When GaAu₃Ba₂ in Pmm2 is calculated with DFT (r2SCAN) (remark: metallic, and in good metals electrons carry most of the heat), the K/G is 2.83, the speed of sound (longitudinal) is 2.81 km s⁻¹, the vt is 1.37 km s⁻¹, the mean sound speed is 1.54 km s⁻¹, the Debye temperature TD is 151 K and the lower limit of lattice thermal conductivity is 0.33 W/(m·K). When AlPdRbF₆ in Pnma is calculated with DFT (r2SCAN), the K/G is 1.45, the speed of sound (longitudinal) is 4.33 km s⁻¹, the vt is 2.60 km s⁻¹, the mean sound speed is 2.87 km s⁻¹, the Debye temperature TD is 351 K and the lower limit of lattice thermal conductivity is 0.89 W/(m·K). We ran r2SCAN+rVV10 on CuInGa4Te8 in P-42m and found that its K/G is 1.81, its speed of sound (longitudinal) is 3.37 km s⁻¹, its vt is 1.90 km s⁻¹, its mean sound speed is 2.12 km s⁻¹, its Debye temperature TD is 202 K and its lower limit of lattice thermal conductivity is 0.41 W/(m·K). When Ba2BiAlTe5 in Cmc21 is calculated with r2SCAN+rVV10, the K/G is 2.14, the speed of sound (longitudinal) is 3.01 km s⁻¹, the vt is 1.61 km s⁻¹, the mean sound speed is 1.80 km s⁻¹, the Debye temperature TD is 163 K and the lower limit of lattice thermal conductivity is 0.32 W/(m·K).